Formula, Symmetry, System, Theory, Remark, Result
α-cristobalite SiO2(101) with 4.9 single silanols per nm², -, "band of the Si-O stretch of O bonded to Ru and Si (one mode per cell) at the reacting site before the step O-Ru(EtCp)* + N2H4 → O-Ru(NHNH2)* + EtCpH (earlier: Ru(EtCp)(dmpd) binds at O-H and loses dmpd as Hdmpd; dmpd = 2,4-dimethylpentadienyl), 1.6 nm² cell", rev-vdW-DF2, such values missed their lab check in r2SCAN+rVV10, band position (harmonic approximation) 982 cm-1
bare silicon (001) surface with a 2×1 reconstruction, -, "band of the Si-O stretch of OH bonded to Si (mixed with the motion of the slab's own bonds; bend of OH bonded to Si; one mode per cell) at the reacting site after the step H2O(g) → OH* + H* (at the two atoms of one dimer (bare Si and bare Ge)), 2.4 nm² cell", rev-vdW-DF2, the product may have lower forms, band position (harmonic approximation) 857 cm-1
tetragonal HfSiO4, #141, "Hf-site Ti paired with Si-site Al, charge -1, Cs symmetry, local vibrational mode: the highest of 2, in a phonon gap", DFT (r2SCAN), "its lab check passed, but had no case like this", harmonic wavenumber ν̃ 830 cm-1
amorphous InGaZnO4 with 6.9 OH per nm², -, "band of the antisymmetric Si-Cl stretch of Cl bonded to Si (3 modes per cell) at the reacting site before the step O-H* + O-Si(SiCl3)Cl2* → (O)2Si(SiCl3)Cl* + HCl (earlier: Si2Cl6 binds at O-H and loses Cl as HCl; SiCl3 = trichlorosilyl), 1.2 nm² cell", r2SCAN+rVV10, "such values missed their lab check in r2SCAN+rVV10; one small patch, and a learned potential made the glass", ω_harm (intensity-weighted mean) 568 cm-1; ν̃_harm with H replaced by ²H 566 cm-1
p(2×2)-O on Ru(0001) at a quarter monolayer in hcp hollows, -, "band of the rock of CH3 bonded to Ru (the higher in wavenumber of 2 such; one mode per cell) at the reacting site after the step InMe3 → InMe2* + Me*, 1.0 nm² cell", r2SCAN+rVV10, such values missed their lab check in r2SCAN+rVV10; the product may have lower forms, band position (harmonic approximation) 685 cm-1; ν̃_harm with H replaced by ²H 503 cm-1
OH-terminated α-Al2O3(0001) with 15.3 bridging OH nm⁻², -, "band of the O-H stretch of hydrogen-bonded OH bonded to two Al (the 4th highest in wavenumber of 4 such; one mode per cell) at the reacting site after the step O-H* + (O)2HfCl2* → (O)3HfCl* + HCl (earlier: HfCl4 binds at O-H and loses Cl as HCl, then the grafted group loses Cl as HCl to another O-H), 1.4 nm² cell", DFT (PBEsol), such values missed their lab check in r2SCAN+rVV10; the product may have lower forms, band position (harmonic approximation) 3443 cm-1
β-phase Si3N4 (0001) surface with areal densities of 6.0 NH2/nm² and 6.0 NH/nm², -, "band of the antisymmetric deformation of CH3 bonded to N (mixed with the antisymmetric deformation of CH3 bonded to C; 4 modes per cell) at the reacting site after the step N-H* + Mo(NtBu)2(NMe2)2 → N-Mo(NtBu)2(NMe2)* + HNMe2, 1.5 nm² cell", r2SCAN+rVV10, such values missed their lab check in r2SCAN+rVV10; the product may have lower forms, ω_harm (intensity-weighted mean) 1469 cm-1; ν̃_harm with H replaced by ²H 1056 cm-1
ZrHfO4, #7, "Zr-site Y paired with O-site C, polar orthorhombic phase, Hf and Zr in alternate (001) planes, charge -1, at a 4-fold site of O, C1 symmetry, local vibrational mode: the only one, an asymmetric Hf-C-Zr stretch", RPBE at r2SCAN's lattice, "its lab check passed, but had no case like this", harmonic wavenumber ν̃ 837 cm-1